crystal  case  functional  remark  result
freestanding (001)-oriented ZrO2 thin film 8 cation layers thick, cut from the ferroelectric orthorhombic Pca2_1 phase  P along c, adsorption of 1 OH⁻ on the P+ surface and 1 H⁺ on the P− surface per 27 Å²  r2SCAN+rVV10  not checked against measurements; rough, as the bare film leaves this phase  energy change from the bare film (per pair of charges put on the faces, taking up H2O, negative if favorable) -1.381 eV
free-standing (100) slab of tetragonal (P42/nmc) Hf0.5Zr0.5O2 with 8 cation layers  3 O replaced (2 F for each) per 37 Å² surface cell per side, layer-by-layer Hf/Zr ordering, indices of the 3.6 × 3.6 × 5.2 Å bulk cell  one-shot HSE06 on r2SCAN+rVV10 orbitals and geometries  not checked against measurements; it may have no barrier to the lower form; rough, as the bare film leaves this phase; only metastable  energy change from the bare film (per O replaced by 2 F, taking up HF and giving off H2O, negative if favorable) -1.515 eV
unsupported r-HfO2(111) film (R3, 5 cation layers)  indexed on a 5.1 × 5.1 × 5.1 Å cell, with 4 H2O taken up on each face per 44 Å² cell, faces named by its polarization as cut  LDA on r2SCAN+rVV10 geometries  the same calculation in r2SCAN+rVV10 missed its lab check; the film left that phase as it relaxed, and what it became depends on the search; rough, as the bare film leaves this phase  energy change from the bare film (per H2O taken up, negative if favorable) -1.437 eV
6-cation-layer free-standing (0001) slab of hexagonal wurtzite ZnO (P63mc)  2×2 supercell, 2 Cl⁻ adsorbed on the positive surface and as many H⁺ on the negative surface per 36 Å² cell  PBEsol on r2SCAN+rVV10 geometries  not checked against measurements; rough, as the bare film leaves this phase  energy change from the bare film (per pair of charges put on the faces, taking up HCl, negative if favorable) -3.320 eV